Simulation summary

At the harmonic transition-state theory on rev-vdW-DF2 level, the reaction AlH2* + CuI* → AlH2I* + Cu* on Cu(111) (remark: this method missed its lab check on barriers; close to its periodic image, so may depend on the cell's size; a lower minimum lies just before the saddle) shows a log10 of the forward rate constant in s⁻¹ at 200 °C, per site at unit coverages of 12.8, a log10 of the forward rate constant in s⁻¹ at 300 °C, per site at unit coverages of 12.7 and a log10 of the forward rate constant in s⁻¹ at 400 °C, per site at unit coverages of 12.6.

At the rev-vdW-DF2 level, SiClOC(CH3)(CHC(CH3)(O)) adsorbed on Ru/Si-terminated CsCl-type RuSi(110) (remark: this method missed its lab check) shows a formation energy w.r.t. CH₄(g), H₂O(g), SiH₄(g), HCl(g) and H₂(g) of 2.39 eV.

According to PBE0-D3(BJ)//ωB97X-D3(BJ), the gas-phase dissociative ionization e⁻ + RuF2Cl → RuFCl⁺ + F + 2 e⁻ (remark: not checked against measurements) has a 0 K thermochemical threshold energy of 13.38 eV.

According to PBEsol + Landauer transport, the (21-32) twin boundary in hcp Ru (remark: the same calculation in r2SCAN missed its lab check) has a RA product of 0.753 fΩ m², an average electron reflection coefficient of 54.5 % and a Landauer conductance per unit area of 0.7239 ×10¹⁵ S/m².

At the optB88-vdW//r²SCAN+rVV10 level, the reaction MoO2Cl2 → MoO2Cl2* (between the inhibitors) at a full inhibitor layer of butyltrihydroxysilane (bound by Si(nBu)(OH)3 → SiC4H11O3* + ½ H2; 5.6 per nm²), less one molecule per cell, on bare TiN(100) slab (supercell area of 1.78 nm²) (remark: not checked against measurements; the top may be a constrained point on the way into the layer) shows an energy of the transition state with respect to the separated reactants of -0.42 eV and a ΔE‡ (from the adsorbed state) of 0.62 eV.

At the LAK on r²SCAN geometries level, InGaZnO₄ (space group R3m) doped with 3.1×10²¹ cm⁻³ Ge on 25% of the Zn sites (layered Ga/Zn ordering, periodically repeated neutral impurities, r2SCAN lattice of the pure host crystal, spin-orbit coupling not included) (remark: not checked against measurements) shows a number of conduction-band electrons per donor of 2.

According to RPBE, NbIr intermetallic (Pmma, #51) (remark: not checked against measurements; the lattice has imaginary phonons at 295 K in one or more functionals) has an AFS (sum of spin-up and spin-down) of 36.3 Å⁻², a Fermi velocity averaged over the Fermi surface of 5.04 ×10⁵ m/s and a density of states at the Fermi level of 0.818 states/(eV atom).

At the r²SCAN+rVV10 level, the short-circuited Ru(0001)/Pca2_1-Hf₀.₅Zr₀.₅O₂(111)/Ru(0001) heterostructure (6 cation planes thick, ordered alloy, hcp Ru strained to fit the film, abrupt single-domain model, polarization counted from cubic fluorite, with 1 O removed for each outermost cation at its top interface, polarized away from the top interface, at the interface that the polarization points toward) (remark: not checked against measurements) shows an interfacial O–Ru contact density (O in the film, Ru in the electrode) of 6.6 per nm², a smallest interatomic separation between film-side O and electrode-side Ru of 2.04 Å, an average O–Ru contact length (O in the film, Ru in the electrode) of 2.09 Å, an interfacial Zr–Ru contact density (Zr in the film, Ru in the electrode) of 17.7 per nm², a smallest interatomic separation between film-side Zr and electrode-side Ru of 2.94 Å and an average Zr–Ru contact length (Zr in the film, Ru in the electrode) of 3.39 Å.

According to HSE06-D3(BJ)//r²SCAN+rVV10, the reaction AcOH → OAc* + H* (by O-H scission, opening one of the surface's Si-O bonds; AcOH = acetic acid) on model SiOCH: methylated a-SiO₂, 2.8 Si-CH₃ nm⁻², 1.4 OH nm⁻² (supercell area of 1.45 nm²) (remark: not checked against measurements; one patch of a glass that a learned potential made; the slab may have a lower form) has an adsorbed-product state energy with respect to the isolated reactants of 0.01 eV.

According to rev-vdW-DF2, the CH₂CH(C)O/Mo(111) adsorption system (remark: this method missed its lab check) has a formation energy referenced to gas-phase CH₄, H₂O and H₂ of 1.73 eV.

At the rev-vdW-DF2 level, the band of the antisymmetric Ge-H stretch of GeH3 bonded to Ge (one mode per cell) at the reacting site before the step GeH3* → GeH* + H2(g) (at two bonded surface atoms (Ge-GeH3 and Ge-H)) on otherwise hydrogen-terminated Si(110) surface (simulation cell of 1.3 nm²) (remark: not checked against measurements) shows an IR intensity per cell with the field normal to the surface of 0.1 km/mol.

At the LAK on r²SCAN geometries level, an O atom (bonded to 2 In and 1 Zn; 1.82 Å from the defect) at interstitial H (charge -1; as a hydroxyl; nearest metals Zn at 2.5 Å, In at 2.7 Å, In at 2.9 Å, Zn at 3.0 Å and In at 3.4 Å) in amorphous InGaZnO4 of low density (5.24 g/cm³) (remark: such values missed their lab check; a learned potential made the glass; the structure isn't a minimum in HSE06; it may ionize in a larger cell; metals trap two of the electrons, and in HSE06 such forms are almost never as stable as charge +1) shows a ¹⁷O quadrupole coupling constant (C_Q) of 3.51 MHz.

At the r²SCAN+rVV10//rev-vdW-DF2 level, the reaction IrH(PF3)4(g) + 23/2 H2(g) → Ir(s) + 4 PH3(g) + 12 HF(g) (remark: this method missed its lab check, putting depositions too far uphill) shows an electronic contribution to the reaction energy of 8.63 eV, a free energy of reaction, ΔGr, at 200 °C and a partial pressure of 1 bar for each gas of 5.75 eV, a free energy of reaction, ΔGr, at 300 °C and a partial pressure of 1 bar for each gas of 5.00 eV and a free energy of reaction, ΔGr, at 400 °C and a partial pressure of 1 bar for each gas of 4.27 eV.

According to PBEsol (partly with r²SCAN force constants) + T-matrix and Boltzmann transport, the point defect Ta_Zn in wurtzite ZnO (P6₃mc, #186) (net charge +3 per defect, number density 1 x 10^20/cm^3, scattering by free charge carriers excluded) (remark: the same calculation in r2SCAN missed its lab check on dopants that give free carriers; the defect's scattering is probably a little low) has a lattice thermal conductivity perpendicular to the c axis at 300 K of 19.5 W/mK and a lattice contribution to the thermal conductivity in the c direction at 300 K of 19.1 W/mK.

According to ωB97X-D3(BJ), the gas-phase reaction CH3CH2OH + Si(NH2)4 → NH3 + Si(NH2)3(OCH2CH3) (second reactant: a molecular model of an amino group; surface modeled: silicon nitride) has a reacting H-O bond length in reactant 1 of 0.96 Å, a MBO(H–O) for the reacting bond in the first reactant of 0.98, a r(Si-N) for the reacting bond of reactant 2 of 1.72 Å, a Mayer bond order of the reacting Si-N bond in the second reactant of 1.18 and a charge on the silicon centre in the second reactant by Hirshfeld partitioning of 0.46 e.

At the B3LYP-D4/C-PCM level, the second transition state in the aqueous cleavage of the Si-O bond of Si(OH)3-OAl(OH)3⁻ (a cluster model of a silicate of Al) by HF2⁻ (3 further explicit waters, etchant at 1 mol/L, associative path; at this point: 2 H transfers) (remark: continuum solvation is poor at so high a charge) shows a silicon–oxygen separation along the bond to the leaving group of 1.732 Å and a magnitude of the imaginary vibrational frequency of 691 cm⁻¹.

According to ωB97X-D3(BJ), the gas-phase ligand-exchange reaction MoO₂F₂ + Si₂H₆ → MoH(O)₂F + SiH₃SiH₂F has a newly formed Mo–H bond distance in product 1 of 1.70 Å, a Mayer bond index for the Mo-H bond formed in the first product of 0.93, a Hirshfeld charge of Mo in the first product of 0.97 e, a newly formed Si–F bond distance in product 2 of 1.61 Å, a Mayer bond index for the Si-F bond formed in the second product of 1.06 and a Hirshfeld atomic charge of silicon at the reaction centre in the second product of 0.33 e.

At the optB88-vdW//rev-vdW-DF2 level, the reaction SiH3I* → SiH2I* + H* on Si-terminated Mo3Si(110) (remark: the same calculation in rev-vdW-DF2 missed its lab check; it probably has a faster way to split; the top lies below the separated reactants or products) shows an ETS − EIS, with the adsorbed reactant as initial state of 0.14 eV and an ETS relative to the gas-phase reactant of -1.44 eV.

According to HSE06 on r²SCAN+rVV10 geometries, perovskite BaTiO3 with 2 Y for Ba and 1 Ba vacancy in 8 formula units (lowest arrangement found, stress-free, space group P4mm) (remark: not checked against measurements; functionals give different forms of the perovskite cell) has a calculated Eg of 3.50 eV.

According to PBE0-D3(BJ)//ωB97X-D3(BJ), the gas-phase dissociative ionization e⁻ + SiMe(NEt2) → Si(NEt2) + CH3⁺ + 2 e⁻ (remark: not checked against measurements) has a 0 K thermochemical threshold energy of 12.96 eV.

According to ωB97M-V//ωB97X-D3(BJ), gaseous ZnEt(NiPr2) (name: (diisopropylamido)(ethyl)zinc) has an E(cation, optimized) − E(cation, neutral geometry) of -0.24 eV.

At the LC-ωPBE-D3(BJ)/SMD//B3LYP-D4 level, the reaction of H₃O⁺(aq) with the SiO₂ model cluster SiF₃-OSi(OSiH₃)₃ that hydrolyzes the Si–O bond (explicit solvation by 3 further H2O, 1 mol dm⁻³ etchant, by an associative mechanism) (remark: this method missed its lab check; in ωB97M-V/SMD it lies below a neighboring minimum, so is no barrier from that side; probably too high, as the hydronium must stay beside the bond) shows a G_rel of the 2nd TS (H transfer, 25 °C, reference: reactants at infinite separation) of 55.6 kJ/mol.

According to RPBE on r²SCAN+rVV10 geometries, the short-circuited Ti(0001)/Pca2_1-Hf₀.₅Zr₀.₅O₂(111)/Ti(0001) heterostructure (6 cation layers, ordered alloy, hcp Ti strained to match the film, abrupt interfaces, single domain, polarization referenced to cubic fluorite) (remark: the same calculation in r2SCAN+rVV10 missed its lab check; the electrode is strained by up to 7.9%; an electrode reconstructed; includes any change in the interface's bonding) has a change in electron Schottky barrier height on polarization reversal (P away from minus toward the electrode) of -0.11 eV.

According to a mean-field microkinetic model on RPBE//rev-vdW-DF2 (worse than guessing on published processes), thermal ALD, film: MoSi₂, starting surface: tetragonal MoSi₂(112), Si-terminated, pulse sequence: MoI₄, Si₃H₈ (doses: 10 Pa for 2 s then 100 Pa for 10 s, with 5 s purges) (remark: this model missed its lab check; growth from the precursor alone may be false; some by-products' volatility is assumed; saturation is unsure, as dense layers rebuild the surface; unlimited, CVD-like growth from an endless supply of gas, off the film's composition; not yet steady) has a net areal density of Mo atoms added per cycle at 300 °C of 0.33 atoms/nm² and a net areal density of Si atoms added per cycle at 300 °C of 0.00 atoms/nm².

At the HISS + one-dimensional multiphonon theory with HSE06 coupling level, Co on Si's site in 4H-SiC (P63mc) (on the hexagonal site of Si, net spin 0 μB at charge +1 and 1 μB at charge 0) (remark: other routes probably dominate; such values missed their lab check badly, and real capture can be far faster) shows a direct NMP hole capture cross section, 300 K, charge state 0 of 3.2e-20 cm².

At the LC-ωPBE-D3(BJ)/SMD//B3LYP-D4 level, the aqueous reaction HF + GeF2(SiH3)2 → GeF3(SiH3) + SiH4 (undissociated molecules at 1 mol/L in pure water, no explicit solvent) (remark: checked against only a few measurements; the continuum hydrates HF too weakly) shows a Gibbs free energy of reaction at 25 °C of -49.4 kJ/mol.

At the rev-vdW-DF2 level, *CHC(O)CHC(C)O + *O → *CC(O)CHC(C)O + *OH on Rh(211) (remark: not checked against measurements) shows a ΔE_rxn (species adsorbed separately) of -0.70 eV.

At the rev-vdW-DF2//r²SCAN+rVV10 level, the etch reaction AlF3(s) + 2 HBr(g) → AlFBr2(g) + 2 HF(g) of bulk AlF3 (R-3c) (remark: only r2SCAN+rVV10 has a lab check's verdict) shows an overall reaction energy per removed atom of 3.32 eV.

According to rev-vdW-DF2//r²SCAN+rVV10, the etch step *WCl4 + *Cl → WCl5(g) (the W is an adatom, and takes Cl from the terrace) on W(110) with 5.3 Cl per nm² on its terrace (1.13 nm² cell) (remark: not checked against measurements; the open-shell product is less sure) has a ΔEr for forming the separated products of 5.49 eV and a desorption energy (E_des) of the gas-phase product of 5.10 eV.

According to r²SCAN+rVV10, HfCl4 adsorbed on a full inhibitor layer of butanethiol (bound by BuSH → C4H9S* + H*; 4.4 per nm²) on clean NiSi(010) (Pnma setting, b the shortest axis) (supercell area of 1.13 nm²) (remark: the slab has a lower form) has a shortest distance from the molecule's Hf to an inhibitor's H of 3.28 Å, a h(Hf) of the precursor above the uppermost heavy atom of the unperturbed layer of 0.7 Å and a Bader charge of the adsorbate of 0.01 e.

At the transition-state theory on rev-vdW-DF2//r²SCAN+rVV10 level, the reaction N-H* + Ru(EtCp)2 → N-Ru(EtCp)* + EtCpH (Ru(EtCp)2 = bis(ethylcyclopentadienyl)ruthenium) at a full inhibitor layer of butanal (bound by butanal → C4H8O*; 0.9 per nm²) on amorphous Si3N4 with 4.3 NH2 and 4.3 NH per nm² (1.16 nm² cell, gas at 10 Pa) (remark: not checked against measurements; its edge-sharing tetrahedra may be unusually reactive; one patch of a glass that a learned potential made; the slab has a lower form; with estimated vibrations) shows an Arrhenius activation energy of the reaction from the adsorbed state at 250 °C of 2.34 eV, a base-10 logarithm of the unimolecular rate constant from the adsorbed state in s⁻¹ at 250 °C of -9.6, a base-10 logarithm of the reverse rate coefficient in s⁻¹ at 250 °C of 6.7, an Arrhenius activation energy of the gaseous product's desorption step, 250 °C of 0.93 eV, a 250 °C desorption rate constant of the gaseous product, as log10(k/s⁻¹) of 9.5 and a log10 of the fraction of impinging molecules that react at 250 °C of -19.8.

According to LAK + Boltzmann transport with a constant mean free path, the iridium copper boride IrCuB (Fdd2, #43) (r2SCAN cell and atomic positions, with b > a > c) (remark: not checked against measurements) has a transverse Lorentz-force magnetoresistance Δρ/ρ (mean over three axes, B × MFP = 100 T nm) of 2.6 %, a transverse Lorentz-force magnetoresistance Δρ/ρ (mean over three axes, B × MFP = 1000 T nm) of 70 %, an orbital LMR at B × MFP = 100 T nm (mean of three axes) of 1.2 % and an orbital LMR at B × MFP = 1000 T nm (mean of three axes) of 22 %.